Simulation summary

Formula & Symmetry & System & Theory & Remark & ΔE_f [eV atom⁻¹] & measured \\
\hline
PtNb2Se6 & C2/m & - & LDA & doubtful: it includes the strain energy of another functional's geometry & -0.65 & - \\
Mn6AlGe & P-6m2 & - & GGA-PBEsol & not the ground state & -0.05 & - \\
La4Au3Ag & Pmm2 & - & SevenNet-0 (machine-learned potential) & - & -0.69 & - \\
In4AlP4Sb & R3m & - & vdW-DF2 & doubtful: it includes the strain energy of another functional's geometry & -0.20 & - \\
ZrPt2Se6 & C2/m & - & TM & doubtful: it includes the strain energy of another functional's geometry & -0.67 & - \\
LiTePSe & R3m & - & GGA-PBEsol & - & -0.21 & - \\
In3GaAl2Sb5P & Cm & - & r²SCAN & - & -0.27 & - \\
Ga6NAs5 & P3m1 & - & r²SCAN & - & -0.31 & - \\
Cd3N2 & P-3m1 & - & LDA & - & 0.51 & Cd3N2 (Sc2O3 type, Ia-3): formation enthalpy = 0.335 eV/atom (298 K) \\
GeSiO3 & P2/c & - & GGA-PBEsol & - & -2.15 & - \\
Na2InNiF8 & P2/m & - & r²SCAN+rVV10 & doubtful: it includes the strain energy of another functional's geometry & -2.63 & - \\
URhAl & P-62m & - & PET-OMat-S (machine-learned potential) & - & -0.56 & - \\
Al6N2P3As & P3m1 & - & HSE & doubtful: it includes the strain energy of another functional's geometry & -0.64 & - \\
TiMo2AlC2 & P63/mmc & - & HSE & - & -0.55 & - \\
Cs2MgClI3 & Immm & - & r²SCAN & - & -1.82 & - \\
ZrSb2O6F2 & P-3m1 & - & LDA & doubtful: it includes the strain energy of another functional's geometry & -2.18 & - \\
RbTaCl6 & R-3m & - & LDA & doubtful: it includes the strain energy of another functional's geometry & -1.72 & RbTaCl6 (phase not stated): formation enthalpy = -1363.9 kJ/mol (single crystal, 298 K) \\
Pb2LaBiO6 & C2/m & - & SevenNet-0 (machine-learned potential) & - & -1.65 & - \\
Ru2Ta2C3 & C2/m & - & BLYP & doubtful: it includes the strain energy of another functional's geometry & -0.11 & - \\
MnCoIn & I4mm & - & r²SCAN & - & -0.11 & - \\
wurtzite ZnS & - & wurtzite starting geometry & PBEsol+D3(BJ) & - & -0.88 & ZnS (phase not stated): formation enthalpy = -206 kJ/mol (298 K) \\
Ga2SSeTe & Cm & - & GGA-PBEsol & - & -0.47 & - \\
MgCu2SiTe4 & Amm2 & - & r²SCAN & - & -0.26 & - \\
Pt2AgCu2 & I4mm & - & SCAN+rVV10 & doubtful: it includes the strain energy of another functional's geometry & -0.02 & - \\